Simulation summary

We ran r2SCAN+rVV10 on a self-trapped hole in AuLaBaSeS2 (Cmcm) (remark: no self-trapped carrier was found) and found that its energy gain of the trapped state over the delocalized state is 0.00 eV. We ran r2SCAN with HSE06 band edges on an Al_Mg center in ZnMg2O3 (Cmc21) and found that its charge-state transition level (0/1+) referenced to the VBM is 4.19 eV and its charge-state transition level (0/1+) under the CBM is 0.11 eV. When a random alloy of Pb0.756Ge0.244Se (Fm-3m) is calculated with r2SCAN+rVV10 (remark: The cell didn't keep the structure that is given, since the atoms of one kind of site moved 0.10 Å together, so its values are those of a distorted form), the ΔHf is -0.53 eV atom⁻¹. When a (001) slab of double perovskite TaAlCa2O6 (top layer 2 O, then AlTa, from the bulk band edges) is calculated with DFT (r2SCAN), the ionization potential is 6.68 eV. When a Va_O center in AlCd2AgO4 (I-42m) (in equilibrium with the host's decomposition products) is calculated with r2SCAN with HSE06 band edges (remark: further charges may be stable), the defect formation enthalpy with the Fermi energy at midgap is 2.13 eV. When B on N's site next to N on B's site in h-BN (P63/mmc) is calculated with hybrid DFT (HSE06), the pair binding energy (B_N⁰ + N_B¹⁺ ⇌ (B_N–N_B)¹⁺, isolated defects minus complex) is 5.34 eV, the pair binding energy (B_N⁰ + N_B⁰ ⇌ (B_N–N_B)⁰, isolated defects minus complex) is 6.88 eV and the pair binding energy (B_N²⁻ + N_B⁰ ⇌ (B_N–N_B)²⁻, isolated defects minus complex) is 8.75 eV. When a random alloy of (Lu0.25Dy0.75)2O3 (Ia-3) is calculated with DFT (r2SCAN), the atomic volume is 14.6 Å3/atom. When F migration by the vacancy mechanism in Sr5(PO4)3F (P63/m) (charge: -1, path: the easiest) is calculated with HSE06 on a learned potential's paths, the migration barrier is 0.50 eV. We ran DFT (r2SCAN) on the (0001) surface of Ba2H3I (P-3m1) (ending in half a plane of I over Ba) and found that its specific surface energy is 0.38 J/m2. When Bi vacancy in YBiO3 (R3c) (in the growth that favours it most) is calculated with r2SCAN with HSE06 band edges, the defect formation energy at the valence band maximum (q = -3) is 6.71 eV. We ran r2SCAN with HSE06 band edges on a Li_Sr center in Al2SrGeO6 (C2/c) (remark: further charges may be stable) and found that its zero-phonon line energy E_ZPL for capture of an electron by the defect with charge 0 is 4.12 eV, its lattice relaxation energy for electron capture by the 0 charge state is 1.57 eV, its mean phonon energy ħω for electron capture at q = 0 is 63 meV, its HR factor S, lower limit (e⁻ capture, charge state 0) is 24.9, its classical electron capture barrier for charge state 0 is 1.04 eV and its luminescence band maximum for radiative capture of an electron by the defect with charge 0 is 2.55 eV. We ran hybrid DFT (HSE06) on Va_Ga–Mg_Ga in GaAs (remark: Mg_Ga–v_Ga(0) can rearrange into a lower defect; the host may rearrange around Mg_Ga–v_Ga(0); Mg_Ga–v_Ga can rearrange into a lower defect; shallow levels aren't counted) and found that its maximum stable defect charge q is 0 e.